First-principles data

D022 VPt3 (I4/mmm), uniaxial strain ε = -0.75% along [110] / HSE06 hybrid DFT / density of states within about 0.2 eV of the Fermi level: 0.585 states/eV per atom / spin polarisation near the Fermi level: 55.22 % / largest spin moment on one atom: 1.886 μB / energy relative to the unstrained cell: 0.851 meV/atom / uniaxial stress, positive in tension: -2.582 GPa; vs experiment: unstrained VPt3 (phase not stated): ordered moment 1 μB (for V, 1.7 K, atomically ordered)
HfMo3C4 (Cmmm) / r2SCAN meta-GGA / density of states within about 0.2 eV of the Fermi level: 0.524 states/eV per atom
Hg2Ge2Sb3As (C2) / r2SCAN meta-GGA / density of states within about 0.2 eV of the Fermi level: 0.040 states/eV per atom
Ti5Ir (Cmmm) / r2SCAN+SOC / density of states within about 0.2 eV of the Fermi level: 1.226 states/eV per atom
VRuRhZn (F-43m) / optB88-vdW+SOC / density of states within about 0.2 eV of the Fermi level: 0.294 states/eV per atom
cobalt monosilicide (Immm), strained +2.25% in shear between [010] and [001] / DFT-LDA / density of states within about 0.2 eV of the Fermi level: 0.554 states/eV per atom / mean Fermi velocity: 3.062 10⁵ m/s
TaRhAl (Imma) / DFT (PBEsol) / density of states within about 0.2 eV of the Fermi level: 0.981 states/eV per atom / shear modulus (Hill average): 98.33 GPa / Young's modulus (Hill average): 256.5 GPa / Poisson's ratio (Hill average): 0.304 / longitudinal speed of sound in a polycrystal: 5.511 km/s / transverse speed of sound in a polycrystal: 2.922 km/s
HfNb3C4 (Pm-3m) / rSCAN / density of states within about 0.2 eV of the Fermi level: 0.310 states/eV per atom
LiRh2Al (Fm-3m) / DFT-LDA / density of states within about 0.2 eV of the Fermi level: 0.683 states/eV per atom / mean Fermi velocity: 5.591 10⁵ m/s
Ag5Sn (P-62m) / r2SCAN+D3(BJ) / density of states within about 0.2 eV of the Fermi level: 0.302 states/eV per atom
Mg3Sc2Ru (P4/mmm) / AM05 / density of states within about 0.2 eV of the Fermi level: 0.453 states/eV per atom
WV5N3 (P3m1) / r2SCAN+SOC / density of states within about 0.2 eV of the Fermi level: 0.641 states/eV per atom
dihafnium silicide (I4/mcm), uniaxial strain ε = -2% along [110] / TM / density of states within about 0.2 eV of the Fermi level: 0.411 states/eV per atom / energy relative to the unstrained cell: 6.056 meV/atom / uniaxial stress, positive in tension: -5.239 GPa
TaSi (Pnma), uniaxial strain ε = +1% along [001] / r2SCAN+SOC / density of states within about 0.2 eV of the Fermi level: 0.467 states/eV per atom / energy relative to the unstrained cell: 1.613 meV/atom / uniaxial stress, positive in tension: 3.349 GPa
Ge3C (R-3m) / GFN1-xTB (tight binding) / density of states within about 0.2 eV of the Fermi level: 0.085 states/eV per atom
C40 VSi2 (P6222), +2% biaxial strain in the (11-20) plane / MS0 / density of states within about 0.2 eV of the Fermi level: 0.554 states/eV per atom / energy relative to the unstrained cell: 14.88 meV/atom / mean in-plane stress, positive in tension: 8.822 GPa
In3AlN3Sb (P3m1) / HSE06 hybrid DFT / density of states within about 0.2 eV of the Fermi level: 0.113 states/eV per atom
TaCoRh (C2/m) / BEEF-vdW / density of states within about 0.2 eV of the Fermi level: 0.783 states/eV per atom
Ni2Co3Pd (P-6m2), -1.5% biaxial strain in the (11-20) plane, other dimensions held / r2SCAN meta-GGA / density of states within about 0.2 eV of the Fermi level: 0.903 states/eV per atom / spin polarisation near the Fermi level: -69.40 % / largest spin moment on one atom: 2.011 μB / energy relative to the unstrained cell: 7.940 meV/atom / mean in-plane stress, positive in tension: -7.811 GPa
Hf4InB2P (P-6m2) / HSE06 hybrid DFT / density of states within about 0.2 eV of the Fermi level: 0.378 states/eV per atom
InYAuAg (F-43m) / DFT-LDA / density of states within about 0.2 eV of the Fermi level: 0.350 states/eV per atom / shear modulus (Hill average): 29.36 GPa / Young's modulus (Hill average): 80.91 GPa / elastic constant C11: 129.2 GPa / elastic constant C12: 101.2 GPa / elastic constant C44: 47.98 GPa
Ta3Mo (Cmcm), at the lattice parameters of V3Mo / BLYP / density of states within about 0.2 eV of the Fermi level: 0.708 states/eV per atom
ZrSn2Se6 (C2/m) / rev-vdW-DF2 / density of states within about 0.2 eV of the Fermi level: 0.204 states/eV per atom
Nb2V3Fe (R-3m), -1.5% isotropic strain within the (0001) plane / r2SCAN meta-GGA / density of states within about 0.2 eV of the Fermi level: 0.863 states/eV per atom / energy relative to the unstrained cell: 5.848 meV/atom / mean in-plane stress, positive in tension: -4.210 GPa
CuSnS3 (R-3), uniaxial strain ε = -0.75% along [0001] / r2SCAN-L / density of states within about 0.2 eV of the Fermi level: 0.719 states/eV per atom
calcium pernitride (I4/mmm) / HSE06 hybrid DFT / density of states within about 0.2 eV of the Fermi level: 0.321 states/eV per atom / mean Fermi velocity: 7.206 10⁵ m/s
MoPd3 (R-3m), +6.75% shear strain between [1-100] and [11-20] / DFT (PBEsol) / density of states within about 0.2 eV of the Fermi level: 0.960 states/eV per atom / mean Fermi velocity: 4.123 10⁵ m/s / energy relative to the unstrained cell: 10.44 meV/atom / shear stress: 3.782 GPa
CSi9 (R3m) / rev-vdW-DF2 / density of states within about 0.2 eV of the Fermi level: 0.051 states/eV per atom
Y3As2Bi (P-3m1), -1.6% isotropic strain within the (0001) plane / DFT-LDA / density of states within about 0.2 eV of the Fermi level: 0.232 states/eV per atom
TiV2Au (F-43m), at the lattice parameters of TiV2Ir / vdW-DF-cx / density of states within about 0.2 eV of the Fermi level: 1.181 states/eV per atom / mean Fermi velocity: 2.342 10⁵ m/s
NbAu5 (Cmmm) / optB88-vdW / density of states within about 0.2 eV of the Fermi level: 0.889 states/eV per atom
HfInSe (P4/nmm) / r2SCAN meta-GGA / density of states within about 0.2 eV of the Fermi level: 0.367 states/eV per atom / Drude plasma energy (mean over directions): 4.590 eV / Drude plasma energy (in the basal plane): 5.507 eV / Drude plasma energy (along c): 1.593 eV / resistivity times mean free path, ρλ (mean over directions): 18.08 10⁻¹⁶ Ω m² / resistivity times mean free path, ρλ (in the basal plane): 13.29 10⁻¹⁶ Ω m²